Computed values

At the DFT-r2SCAN level, Ti5ZrS8 in Cmmm shows an E_f of -1.58 eV atom⁻¹.
At the PET-MAD-S 1.6 (machine-learned potential) level, Zr5Si2C3 in R-3m shows an E_f of -0.91 eV atom⁻¹.